According to M08-SO, orthorhombic Bi2 O7 Sr2 in Imma, #74 (+0.5% isotropic strain within the (010) plane) has a calculated lowest direct band-gap energy E_dir of 4.231 eV.
According to DD-PBE0, rhombohedral Ag2 F6 Hg1 Mg1 in R-3, #148 has a calculated lowest direct band-gap energy E_dir of 4.753 eV.
According to PBE0, tetragonal ZnSe (zinc monoselenide) in P42/mnm, #136 has a calculated lowest direct band-gap energy E_dir of 3.227 eV. Measurements on ZnSe (F-43m) find a band gap of 2.58 eV (298 K).
According to WC, trigonal Al1 As2 Ga5 P4 in P3m1, #156 has a calculated lowest direct band-gap energy E_dir of 0.848 eV.
At the HSE level, 9R-barium metasilicate (-1.2% isotropic strain within the (11-20) plane) shows a calculated lowest direct band-gap energy E_dir of 5.759 eV.
At the HSE level, trigonal Al1 B1 Ga1 P3 in P3m1, #156 (-0.75% isotropic strain within the (0001) plane) shows a calculated lowest direct band-gap energy E_dir of 2.009 eV.
According to HSE, orthorhombic Al3 As1 N1 P1 in Imm2, #44 (under an applied pressure of 10 GPa) has a calculated lowest direct band-gap energy E_dir of 1.429 eV.
At the LDA level, cubic RbTaF6 (rubidium hexafluorotantalate(V)) in Fm-3m, #225 shows a calculated lowest direct band-gap energy E_dir of 6.587 eV.
According to HSEsol, orthorhombic Br4 Cu2 Li1 Na1 in I222, #23 (remark: doubtful: it relaxed to a cell whose proportions differ from the given one's by over 8%) has a calculated lowest direct band-gap energy E_dir of 4.187 eV and a reciprocal of the direction-averaged inverse hole effective mass of 0.977 m0.
At the PBE0+SOC level, GaN in R3m (on the lattice of AlN) shows a calculated lowest direct band-gap energy E_dir of 4.424 eV. In experiments on unstrained GaN (wurtzite, P63mc), the band gap is 3.44 eV (300 K).
At the HSE level, trigonal As2O3 (arsenious oxide) in P31c, #159 shows a calculated lowest direct band-gap energy E_dir of 4.090 eV. In the lab, As2O3 (monoclinic, P21/c) shows a band gap of 4.0 eV.
At the PBE0 level, tetragonal Cl4 K2 S1 in I4/mmm, #139 shows a calculated lowest direct band-gap energy E_dir of 4.436 eV, a shear modulus (VRH average) of 6.58 GPa, a Young's modulus (Voigt–Reuss–Hill average) of 16.68 GPa, an elastic modulus C11 of 25.07 GPa, an elastic modulus C12 of 5.50 GPa and an elastic modulus C13 of 6.03 GPa.